First-principles data

crystal; case; method; remark; result
interface-adjacent H interstitial in the HfO2/GaN(0001) heterostructure; 1.1 Å into the amorphous HfO2 from interface 1, the Ga face, (0001), of GaN against HfO2, bonded to 1 O at charge +1, bonded to 1 Ga + 1 Hf at charge -1; HSE06 hybrid DFT; "one site in one model; a metastable level; the H stays a proton, with its electrons on the stack's own atoms; its depth differs with its charge; this method missed its lab check; includes rebonding"; "vertical charge transition level above the GaN VBM (charge -1 → 0) 0.03 eV; relaxation energy after the vertical transition from charge -1 to 0 1.63 eV; offset ΔQ of the potential energy minima in the configuration coordinate diagram, 0/-1 11.6 amu^½ Å"
Ga vacancy near the interface of SiO2 on polar GaN; GaN (000-1) N-face against SiO2, interface 2, 3.9 Å into GaN, site bonded to 4 N; HSE06 hybrid DFT; "one site in one model; a metastable level; the defect moves or rebonds away from this site; not converged with the cell's size; this method missed its lab check; includes rebonding"; "vertical charge transition level above the GaN VBM (charge +2 → +1) 2.97 eV; relaxation energy after the vertical transition from charge +2 to +1 1.50 eV; vertical charge transition level above the GaN VBM (charge +1 → +2) 0.05 eV; relaxation energy after the vertical transition from charge +1 to +2 1.42 eV; offset ΔQ of the potential energy minima in the configuration coordinate diagram, +2/+1 15.5 amu^½ Å"
Ga vacancy point defect near the junction of GaN(0001) and Al0.5Ga0.5N lattice-coherent with it in the plane; distance 4.1 Å into the Al0.5Ga0.5N from interface 1, Ga-face GaN(0001) against Al0.5Ga0.5N, site coordinated by 4 N; HSE06 hybrid DFT; "one site in one model; this method missed its lab check"; "vertical charge transition level above the GaN VBM (charge -1 → -2) 2.41 eV; relaxation energy after the vertical transition from charge -1 to -2 0.62 eV; vertical charge transition level above the GaN VBM (charge -2 → -1) 1.21 eV; relaxation energy after the vertical transition from charge -2 to -1 0.58 eV; offset ΔQ of the potential energy minima in the configuration coordinate diagram, -1/-2 1.5 amu^½ Å"
interface-adjacent H interstitial in the Al2SiO5/GaN(0001) heterostructure; a-Al2SiO5 on Ga-face GaN(0001), interface 1, 1.8 Å into the a-Al2SiO5, 1 O neighbours for q = +1, 1 Si for q = -1; HSE06 hybrid DFT; "one site in one model; one charge is only metastable; the H stays a proton, with its electrons on the stack's own atoms; its depth differs with its charge; this method missed its lab check; includes rebonding"; "vertical charge transition level above the GaN VBM (charge 0 → +1) 2.32 eV; relaxation energy after the vertical transition from charge 0 to +1 2.28 eV; offset ΔQ of the potential energy minima in the configuration coordinate diagram, +1/0 6.0 amu^½ Å"